Calculated properties

1. reaction Ru(EtCp)* → Ru(cyclo[C(CHCH3)CHCHCHCH])* + H* on Ru(10-11): harmonic transition-state theory on optB88-vdW//rev-vdW-DF2 (remark: the same calculation in rev-vdW-DF2 missed its lab check on barriers) lg(k_fwd/s⁻¹) at 200 °C 6.9, lg(k_fwd/s⁻¹) at 300 °C 7.9, lg(k_fwd/s⁻¹) at 400 °C 8.6, log10 k_b (s⁻¹ per site, unit coverages) at 300 °C 4.7
2. gas-phase HCl activation by IrCl(CO)3 through oxidative addition to yield IrHCl2(CO)3: ωB97M-V//ωB97X-D3(BJ) κ_Eckart (highest TS, 100 °C) 1.4, κ_Eckart (highest TS, 200 °C) 1.2, κ_Eckart (highest TS, 300 °C) 1.1, κ_Eckart (highest TS, 400 °C) 1.1
3. the (21-34) twin boundary in hcp Ti: r²SCAN (remark: not checked against measurements) perfect-crystal cleavage energy for the planes of the boundary 4.21 J/m²
4. the aqueous cleavage of the Si-Si bond of Si(SiH3)(OH)2-SiH3 (a cluster model of silicon) by F⁻ with NH4⁺, 3 further explicit waters, etchant at 1 mol/L, its parts already together, associative path: LC-ωPBE-D3(BJ)/SMD//B3LYP-D4 (remark: this method missed its lab check) Gibbs free energy change from the separated reactants to the product complex at 25 °C -75.1 kJ mol⁻¹
5. gas-phase reaction Cr(tfac)3 → Cr(tfac)2 + tfac, tfac: trifluoroacetylacetonato: r2SCAN-D4//PBE0-D3(BJ) (remark: not checked against measurements) enthalpy of bond dissociation at 298 K 355.4 kJ mol⁻¹
6. perovskite modification of CaHfO3, epitaxial (001) film, -1% in-plane biaxial strain, P21/m symmetry, axes a_pc ≤ b_pc: PBEsol on r2SCAN+rVV10 geometries (remark: not checked against measurements) site-averaged aa component of the Ca Born effective charge tensor 2.44 e, average Z*_bb(Ca) 2.35 e, mean cc component of the Born effective charge tensor of Ca 2.46 e, site-averaged aa component of the Hf Born effective charge tensor 5.65 e, average Z*_bb(Hf) 5.56 e, mean cc component of the Born effective charge tensor of Hf 5.60 e
7. chlorine substituting for oxygen in amorphous InGaZnO4 generated with a cooling rate of 270 K/ps, E_F at the conduction band edge, referenced to half the total energies of Cl2 and O2: HISS (remark: a learned potential made the glass; not checked against measurements; some of its traps are shallow in r2SCAN, and may ionise in a larger cell) formation energy spread (1σ) over sites at charge -1 0.99 eV
8. amorphous In-Zn-O with In:Zn = 1:5, In atom (bonded to 5 O; 3.60 Å from the defect) at interstitial H (charge +1; as a hydroxyl; nearest metals Zn at 2.4 Å, In at 2.8 Å, Zn at 2.8 Å, Zn at 2.8 Å and In at 2.9 Å): HSE06 on r2SCAN geometries (remark: such values missed their lab check, which had only other elements; a learned potential made the glass; includes a lasting rearrangement of the glass) ¹¹⁵In quadrupolar coupling constant C_Q -184 MHz
9. O⁻ + W(OH)2⁺ ion-pair channel of gas-phase WO(OH)2 under electron impact: PBE0-D3(BJ)//ωB97X-D3(BJ) (remark: not checked against measurements) minimum energy thermochemically required for the reaction at 0 K 12.95 eV
10. OH-terminated α-Al2O3(0001) with a bridging OH density of 15.3 nm⁻², ordered monolayer of the aminosilane C14H16F17NSi (O-H* + R-SiMe2(NMe2) → O-SiMe2R* + HNMe2, R = 1H,1H,2H,2H-perfluorodecyl), 3.41 molecules/nm², 2 per cell: rev-vdW-DF2 (remark: this kind of calculation missed its lab check; such changes were mostly too negative) coating-induced vacuum level shift without band bending 2.33 eV
11. gaseous N2H2, name: diazene: ωB97M-V without VV10//ωB97X-D3(BJ) dipole moment 0.00 D, α_iso (static, electronic) 2.79 Å^3
12. clean anatase-TiO2(101) slab, F atom (in F5Mo; bonded to Mo; F-Mo 1.85 Å) of reacted MoF6 (split into F5Mo (on O and Ti) and F (on Ti)), adsorbed at an areal density of 0.86/nm²: HSE06 ΔSCF on r2SCAN+rVV10 geometries (remark: its lab check passed, but had no case like this; other products may be lower) binding energy E_b of the fluorine 1s level with respect to the vacuum level of the surface without adsorbates (calibrated to one measured line) 690.44 eV
13. H⁻ + GeH2I⁺ ion-pair channel of gas-phase GeH3I under electron impact: ωB97M-V//ωB97X-D3(BJ) (remark: not checked against measurements) minimum energy thermochemically required for the reaction at 0 K 10.33 eV
14. SiH3I(ads) → SiH3(ads) + I(ads) on CoSi(100) with mixed Co/Si termination: RPBE//rev-vdW-DF2 (remark: it probably has a faster way to split) energy barrier for the surface reaction from the adsorbed initial state 0.28 eV, apparent activation barrier, referenced to the gas-phase reactant -0.85 eV
15. amorphous silicon oxycarbide with 9% C and no H (modelled as Si42C10O64), one CH4 molecule, at one cell's lowest site, centred 3.49 Å from the nearest atom of the undisturbed glass, closest contact H to O 2.76 Å, at rest: r2SCAN+rVV10 (remark: the glass is a bond-switching model) guest harm. vib. freq. (highest, glass fixed) 3130 cm⁻¹, 2nd highest harmonic vibrational wavenumber of the guest in the rigid glass 3130 cm⁻¹, 3rd highest harmonic frequency from the guest-only partial Hessian 3120 cm⁻¹, harmonic vibrational frequency of the guest's 4th highest mode with the glass atoms frozen 3010 cm⁻¹, harmonic vibrational frequency of the guest's 5th highest mode with the glass atoms frozen 1540 cm⁻¹, harmonic vibrational frequency of the guest's 6th highest mode with the glass atoms frozen 1540 cm⁻¹
16. the reaction SiCl2* → SiCl* + Cl* on Si-terminated NbSi2(10-12): optB88-vdW//rev-vdW-DF2 (remark: the same calculation in rev-vdW-DF2 missed its lab check) energy barrier for the surface reaction from the adsorbed initial state 0.31 eV, apparent activation barrier, referenced to the gas-phase reactant -1.71 eV